Calculated properties

Compound & Symmetry & System & Functional & Shortest Si–Al bond length, q = +2 [Å] & Shortest Si–Al bond length, q = 0 [Å] & Shortest Si–Al bond length, q = -2 [Å] \\
\hline
InAl3As4 & P-43m & interstitial Si, an ordered alloy & DD-RSH-CAM & 2.67 & 2.32 & 2.36 \\